Calculated properties

formula	symmetry	case	theory	remark	q$_{min}$ (lowest stable charge state) [e]
trigonal YOF	-	interstitial Cr atom (Cr$_{i}$)	r2SCAN with HSE06 band edges	a lower state may be missing; a further charge may be stable; the carriers may be the host's own; a charge may not be stable	-2
ordered Ga$_{0.875}$Al$_{0.125}$As	F-43m	Ga-site Re (ReGa), ordered-alloy cell, site 4a, As coordination number 4, mean interatomic distance to these As atoms 2.46 Å	r2SCAN with HSE06 band edges	-	0.00
ferroelectric LiNbO3	R3c	Na on Nb's site	DD-RSH-CAM	-	-4
hexagonal La$_2$O$_3$	-	La-site Pt (PtLa)	HSE06 hybrid DFT	a further charge may be stable	-3